DFT results

When parallel bilayer SnS2 with AbC BcA stacking (sites lettered from the bottom, anions in capitals) is calculated with rev-vdW-DF2 with spin-orbit coupling (remark: not checked against measurements), the computed band gap is 1.24 eV.
We ran RPBE//rev-vdW-DF2 on brookite titanium dioxide [Pbca, orthorhombic] (remark: on a k-mesh that can miss the band edges) and found that its computed band gap is 2.39 eV. In the lab, it shows a band gap of 3.2 eV (brookite, direct).
When h-BN-like Ga0.75Sc0.25N with 8.33% B substitution on the cation sublattice, layers constrained to be planar (stress-free, one quasi-random Ga32Sc12B4N48 cell) is calculated with HSE06 on r²SCAN+rVV10 geometries (remark: this method missed its lab check), the computed band gap (counting any defect levels) is 2.73 eV.
We ran GGA-PBEsol on rock-salt-structured MgO with Mg-site Be substitution (1 in 16 f.u.) (stress-free, space group R3m) (remark: not checked against measurements) and found that its computed band gap is 4.53 eV.
When cubic (B1) GaN with 2.08% cation-site Zn and 2.08% anion-site O substitution (stress-free, one quasi-random Ga47ZnN47O cell) is calculated with HSE06 on r²SCAN+rVV10 geometries (remark: this method missed its lab check), the computed band gap (counting any defect levels) is 2.00 eV.
We ran LDA on a 4-layer stack of H-MoTe2 in AbA BcB CbC AcA stacking (sites lettered from the bottom, anions in capitals) (remark: not checked against measurements) and found that its computed band gap is 0.76 eV.
When wurtzite AlN alloyed with Mg and Ti at 4.17% and 4.17% of the cation sites, respectively (stress-free, one quasi-random Al44Mg2Ti2N48 cell) is calculated with LDA (remark: the same calculation in HSE06 missed its lab check), the computed band gap (counting any defect levels) is 2.92 eV.
When Sr-doped polar orthorhombic Hf0.5Zr0.5O2 (Pca2₁) with Sr on 9.38% of cation sites and charge-compensating vacancies on 4.69% of O sites (stress-free, one quasi-random Zr15Hf14Sr3O61 cell) is calculated with HSE (remark: not checked against measurements), the computed band gap (counting any defect levels) is 5.22 eV.
We ran HSE06 on r²SCAN+rVV10 geometries on SrTiO3 perovskite (1 Zn_Ti + 1 O vacancy per 4 f.u.) (lowest arrangement found, stress-free, space group Cm) (remark: not checked against measurements; its symmetry isn't settled) and found that its computed band gap is 3.34 eV.
We ran HSE06 on r²SCAN+rVV10 geometries on the antipolar Pbca phase of HfO2 (clamped to the polar phase's (111) plane at -2% biaxial strain, in its own lowest orientation) (remark: not checked against measurements) and found that its computed band gap is 6.09 eV.
When Sc,H-codoped t-HfO2 (P42/nmc) with 3.12% Sc on the cation sublattice and 1.56% H on the anion sublattice (stress-free, one quasi-random Hf31ScO63H cell) is calculated with r²SCAN (remark: not checked against measurements), the computed band gap (counting any defect levels) is 5.03 eV.
When centrosymmetric orthorhombic (Pbcn) Hf0.5Zr0.5O2 with Ce dopants on 6.25% of the metal sites (clamped to the polar phase's (001) plane at 0% biaxial strain, in its own lowest orientation, one quasi-random Hf15Zr15Ce2O64 cell) is calculated with GGA-PBEsol (remark: not checked against measurements), the computed band gap (counting any defect levels) is 2.20 eV.
When wurtzite GaN alloyed with Ca and Ta at 8.33% and 4.17% of the cation sites, respectively (stress-free, one quasi-random Ga42Ca4Ta2N48 cell, lowest unconstrained path found for polarization reversal in 48 formula units) is calculated with HSE06 on r²SCAN+rVV10 geometries, the computed band gap (at the transition state) is 2.72 eV.
We ran DD-PBE0 on r²SCAN+rVV10 geometries on SrTiO3 (perovskite) ((110) film at -2% biaxial strain, space group Imm2) (remark: not checked against measurements) and found that its computed band gap is 3.41 eV.
When t-ZrO2 (space group P42/nmc) with uncompensated vacancies on 3.12% of the O sublattice (clamped to the polar phase's (111) plane at +2% biaxial strain, in its own lowest orientation, Zr32O62 cell) is calculated with HSE06 on r²SCAN+rVV10 geometries (remark: not checked against measurements), the computed band gap (counting any defect levels) is 1.91 eV.
We ran HSE06 on r²SCAN+rVV10 geometries on layered hexagonal (held flat) GaN with Sc on 8.33% of the cation sites (clamped to the wurtzite phase's (0001) plane at +3% biaxial strain, one quasi-random Ga44Sc4N48 cell) (remark: this method missed its lab check) and found that its computed band gap (counting any defect levels) is 2.87 eV.
When polar orthorhombic (Pca21) ZrO2 with N on 3.12% of the anion sites and H on 3.12% of the anion sites (stress-free, Zr32O60N2H2 cell) is calculated with r²SCAN (remark: not checked against measurements), the computed band gap (counting any defect levels) is 3.90 eV.
We ran HSE06 on r²SCAN+rVV10 geometries on Si-doped polar orthorhombic ZrO2 (Pca2₁) with Si on 6.25% of cation sites ((001) film at -1% biaxial strain, one quasi-random Zr30Si2O64 cell) (remark: not checked against measurements) and found that its computed band gap (counting any defect levels) is 5.36 eV.
When an antiparallel ZrS2/H-MoTe2 heterobilayer with AbA BaC stacking (ZrS2 on top) (sites lettered from the bottom, anions in capitals, strained to a common lattice) is calculated with rev-vdW-DF2 (remark: not checked against measurements; rough, as the gap is nearly or fully closed; a negative gap means that bands overlap), the computed band gap is 0.00 eV.
We ran HSE06 on r²SCAN+rVV10 geometries on the 8-formula-unit SrTiO3 perovskite supercell with 4 Ca substituted for Sr (one quasi-random cell, (110) film at -2% biaxial strain, space group Pm) (remark: not checked against measurements; for one orientation of the dopants) and found that its computed band gap is 3.71 eV.
When bulk P4mm BaTiO3 (at -1% biaxial strain in its (001) plane) is calculated with RPBE on r²SCAN+rVV10 geometries (remark: not checked against measurements), the computed band gap is 1.93 eV.
When Te-substituted ZrO2 (monoclinic, P21/c) with a Te cation fraction of 3.12% (stress-free, one quasi-random Zr31TeO64 cell) is calculated with HSE (remark: not checked against measurements), the computed band gap (counting any defect levels) is 4.38 eV.
When the (10-10)-plane 180° domain wall of wz-BeO (the zigzag inversion boundary IDB*, at +4% biaxial strain across the polar axis) is calculated with HSE06 on r²SCAN+rVV10 geometries (remark: not checked against measurements; small changes of the gap are unreliable), the computed band gap (of a single domain, on the supercell's k-mesh) is 8.78 eV, the computed band gap (with the walls, on the supercell's k-mesh) is 8.70 eV, the VBM position relative to the single-domain VBM is 0.05 eV and the ΔE_CBM (vs. single domain) is -0.04 eV.
When Ge-substituted ZrO2 (monoclinic, P21/c) with a Ge cation fraction of 6.25% (clamped to the polar phase's (001) plane at +3% biaxial strain, in its own lowest orientation, one quasi-random Zr30Ge2O64 cell) is calculated with HSE06 on r²SCAN+rVV10 geometries (remark: not checked against measurements), the computed band gap (counting any defect levels) is 5.19 eV.